First-principles data

1. amorphous InGaZnO4 with 6.9 OH per nm², band of the O-H stretch of hydrogen-bonded OH bonded to Si (one mode per cell) at the reacting site after the step O-SiH3* + H2O → O-SiH2(OH)* + H2 (earlier: SiH3(NiPr2) binds at O-H and loses NiPr2 as HNiPr2), 1.2 nm² cell: r2SCAN+rVV10 (remark: such values missed their lab check in r2SCAN+rVV10; one small patch, and a learned potential made the glass; the product may have lower forms) band position (harmonic approximation) 3064 1/cm, harmonic frequency with H replaced by D 2238 1/cm
2. hydroxylated m-HfO<sub>2</sub>(001) (7.6 μ-OH per nm²), band of the O-H stretch of OH bonded to two Hf (one mode per cell) at the reacting site after the step O-H* + MoO2Cl2 → O-MoO2Cl* + HCl, 1.1 nm² cell: rev-vdW-DF2 (remark: such values missed their lab check in r2SCAN+rVV10; the product may have lower forms) band position (harmonic approximation) 3708 1/cm